{"formula": "TiGe2O6", "sg": "C2, #5", "xc": "DFT-LDA", "remark": "doubtful: it includes the strain energy of another functional's geometry", "GeO2–TiO2 mixing energy (P3221 endmembers as reference) [meV/atom]": 0.245}